rock-salt ZrN (Fm-3m): calculated and measured properties

Formation energy
- calculated, PET-OMat-S (machine-learned potential): -1.816 eV/atom
- calculated, BLYP: -1.696 eV/atom
- calculated, vdW-DF-cx: -1.982 eV/atom
- calculated, PBE0: -1.833 eV/atom
- calculated, PBE: -1.764 eV/atom
- calculated, LDA: -2.195 eV/atom
- calculated, r²SCAN+D3: -2.012 eV/atom
- calculated, PBEsol+SOC: -1.97 eV/atom
- calculated, the RPA on formation and cohesion (on PBE's orbitals): -1.83 eV/atom
- calculated, MACE-MPA-0 (a learned potential that was trained on PBE), at its own relaxed structure and not DFT's: -1.686 eV/atom
- calculated, HSEsol: -1.994 eV/atom
- calculated, revPBE+D3: -1.883 eV/atom
- calculated, vdW-DF: -1.957 eV/atom
- calculated, r2SCAN: -1.941 eV/atom
- expt.: -368.2 kJ/mol, or -1.908 eV/atom (formation enthalpy, cubic, 298 K)
- expt.: -87 kcal/mol, or -1.89 eV/atom (formation enthalpy, 298 K)
- expt.: -365.3 kJ/mol, or -1.8928 eV/atom (formation enthalpy, 298.15 K)

Debye temperature
- calculated, PBE: 656.6 K
- calculated, PW91: 659.4 K
- calculated, revTPSS: 665.4 K
- calculated, r2SCAN: 672.5 K
- calculated, r²SCAN+rVV10: 674.4 K
- calculated, LAK: 662.9 K
- calculated, revPBE: 651.7 K
- calculated, AM05: 680.4 K
- calculated, rSCAN: 676.6 K
- calculated, PBEsol: 676.2 K
- calculated, vdW-DF3-opt2: 663.1 K
- calculated, r²SCAN, from the elastic constants: 666 K
- calculated, LDA: 688.9 K
- calculated, HSE06: 684.1 K
- expt.: 515 K (B1, calorimetric, computed per mole of metal atoms only, low-temperature specific heat)

Cohesive energy
- calculated, r2SCAN: 7.18 eV/atom
- calculated, RPA, on the r²SCAN structure: 7.2 eV/atom
- calculated, the RPA on formation and cohesion (on r²SCAN's orbitals): 7.2 eV/atom
- calculated, the RPA on formation and cohesion (on PBE's orbitals): 7.18 eV/atom
- calculated, PBE: 7.47 eV/atom
- calculated, r²SCAN+rVV10: 7.41 eV/atom
- expt.: 7.51 eV per atom (cubic, atomization energy from thermochemical data at 298 K)

Thermal expansion at 300 K
- calculated, r2SCAN: 6.9 10⁻⁶/K
- calculated, PBEsol, quasi-harmonic to first order: 6.4 10⁻⁶/K
- calculated, a learned potential, quasi-harmonic to first order, on a structure that the potential relaxed and DFT didn't: 6.1 10⁻⁶/K
- calculated, PBEsol: 6.1 10⁻⁶/K
- calculated, LDA: 5.807 10⁻⁶/K
- calculated, r²SCAN, quasi-harmonic to first order: 6.7 10⁻⁶/K
- calculated, PET-OMAD-S (machine-learned potential): 6.803 10⁻⁶/K
- expt.: 7.2 10⁻⁶/K (mean)
- expt.: 7.24 10⁻⁶/K (fcc)
- expt.: 7 10⁻⁶/K (ceramic)
- expt.: 7.03 10⁻⁶/K (ceramic, mean up to this temperature)

C12
- calculated, r²SCANh: 122 GPa
- calculated, PBE0: 121 GPa
- calculated, PBEsol: 110.4 GPa
- calculated, HSE06: 123.2 GPa
- calculated, r2SCAN: 116.2 GPa
- calculated, PBE: 109.2 GPa
- calculated, PW91: 110 GPa
- calculated, RPBE+SOC: 106.5 GPa
- calculated, WC: 107.2 GPa
- calculated, LDA: 114.5 GPa
- calculated, vdW-DF2: 107 GPa
- calculated, optB88-vdW: 110.1 GPa
- calculated, PBE+SOC: 104.8 GPa
- calculated, r²SCAN+D4: 118 GPa
- expt.: 88 GPa (rock salt)

Melting point
- calculated, PET-MAD corrected by r²SCAN, by thermodynamic integration: 3789 K
- expt.: 2980 °C, or 3253 K (approximate)
- expt.: 2952 °C, or 3225 K
- expt.: 2930 °C, or 3203 K (rock-salt (B1))
- expt.: 2982 °C, or 3255 K (fcc)